{"compound": "trigonal TaNbO3Se", "space_group": "#157", "method": "r2SCAN", "remark": "doubtful: it includes the strain energy of another functional's geometry", "formation energy referenced to the P3m1 phases of Ta2O3Se and Nb2O3Se [meV per atom]": -4.230}